| crystal | symmetry | case | method | remark | result | observed |
|---|---|---|---|---|---|---|
| BaSrHf₂O₆ | P4/mmm | - | GGA-PBEsol | doubtful | hole conductivity effective mass (directional harmonic mean) 1.255 m₀ | - |
| Ge₄SSeTe₂ | - | two-dimensional structure, ε_biax = +2% in plane | GGA-PBE | - | hole conductivity effective mass (directional harmonic mean) 0.260 m₀ | - |
| SnSiC2 | P3m1 | - | PBE+D3(BJ) | - | hole conductivity effective mass (directional harmonic mean) 0.465 m₀ | - |
| InGa$_{2}$AlO$_{6}$ | Cm | - | PBE+D3 | doubtful | hole conductivity effective mass (directional harmonic mean) 4.950 m₀ | - |
| Sc$_{3}$YB$_{2}$N$_{6}$ | Cm | -1% biaxial strain in the (100) plane | GGA-PBEsol | - | hole conductivity effective mass (directional harmonic mean) 1.488 m₀; E$_{strain}$ 1.858 meV/atom; ⟨σ$_{∥}$⟩ (tension positive) -1.936 GPa | - |
| MgI2O6 | P21 | +4.5% shear strain between [010] and [001] | LDA | doubtful | hole conductivity effective mass (directional harmonic mean) 2.236 m₀ | - |
| RbZnScN2 | P-4m2 | - | GGA-PBE | doubtful | hole conductivity effective mass (directional harmonic mean) 1.551 m₀ | - |
| 4H-silicon carbide | P6$_{3}$mc | -1% biaxial strain in the (11-20) plane | GFN1-xTB (tight binding) | - | hole conductivity effective mass (directional harmonic mean) 1.038 m₀; E$_{strain}$ 3.255 meV/atom; ⟨σ$_{∥}$⟩ (tension positive) -4.660 GPa | unstrained SiC (4H, P63mc): hole mass 1 m_e (density-of-states) |
| Cd4S3Te | Cm | - | GGA-PBEsol | - | hole conductivity effective mass (directional harmonic mean) 0.220 m₀ | - |
| NaLaHfSnO$_{6}$ | I$\bar{4}$ | -0.8% uniaxial strain along [110] | MS2 | doubtful | hole conductivity effective mass (directional harmonic mean) 1.789 m₀ | - |
| HfZr$_{2}$SnS$_{8}$ | I$\bar{4}$ | at 1 GPa | GGA-PBEsol | - | hole conductivity effective mass (directional harmonic mean) 0.521 m₀ | - |
| K$_{5}$Sr$_{2}$As$_{3}$ | I4/mmm | - | GGA-PBE | doubtful: the gap is so narrow that the bands may be inverted | hole conductivity effective mass (directional harmonic mean) 0.378 m₀ | - |
| orthorhombic silicon disulfide | - | +2.4% biaxial strain in the (001) plane | LDA | - | hole conductivity effective mass (directional harmonic mean) 1.638 m₀ | - |
| RbKBrI | P4/mmm | +3.6% biaxial strain in the (001) plane | GGA-PBE | - | hole conductivity effective mass (directional harmonic mean) 1.415 m₀; E$_{strain}$ 8.776 meV/atom; ⟨σ$_{∥}$⟩ (tension positive) 0.795 GPa | - |
| GeBi3SbTe7 | P3m1 | - | LDA | - | hole conductivity effective mass (directional harmonic mean) 0.081 m₀ | - |
| CuYS2 | I-42d | on the lattice of CuInS2 | GGA-PBE | doubtful | hole conductivity effective mass (directional harmonic mean) 1.885 m₀ | - |